First-principles data

| compound | case | method | remark | ETS − E(separated reactants) [eV] | activation barrier relative to the adsorbed state [eV] | ETS(inhibited) − ETS(uninhibited), each at its best site [eV] |
|---|---|---|---|---|---|---|
| a-HfO2 slab with 6.7 surface OH per nm² | reaction O-H* + HfCl4 → O-HfCl3* + HCl at a full inhibitor layer of phenylphosphonic acid (bound by PhPO3H2 + OH* → PC6H5O3* + H* + H2O; 3.3 per nm²), 1.19 nm² cell | r2SCAN+rVV10 | not checked against measurements; an unconfirmed saddle; one patch of a glass that a learned potential made | -0.02 | 1.06 | 1.62 |